Compound; Symmetry; System; Theory; Remark; Result
Ga2In4Se5Te; -; two-dimensional structure; hybrid DFT (HSE06); -; theoretical band gap 2.0 eV
monoclinic Co2Ir; C2/c; -; DFT-PBEsol; -; theoretical band gap 0.0 eV
monoclinic Ge5N8Si; Cc; C atom occupying a N lattice site (site 6 of 8), 1/16 substitution; DFT-PBEsol; -; "net spin moment of the cell 1 μB; largest spin moment on one atom 0.432 μB"
orthorhombic hafnium silicate (HfSiO4); Cmmm; (010) facet, 16.3 Å thick film; MS2; doubtful: it includes the strain energy of another functional's geometry; surface energy 1.4 J/m²
MoPt2-type Ni2V; -; -; MS2; -; density of states within about 0.4 eV of the Fermi level 0.802 states/eV per atom
RhNiAs; P4/nmm; (100) surface, 3.6 Å film; DFT (r2SCAN); doubtful: it includes the strain energy of another functional's geometry; surface energy 1.5 J/m²
tetragonal CaK5P3Sr; I-4m2; -; DFT (r2SCAN); -; volume 32 Å³ per atom
rhombohedral dicalcium nitride (Ca2N); R-3m; (11-20) facet, 7.1 Å thick film; DFT (r2SCAN); -; ionization potential 2.2 eV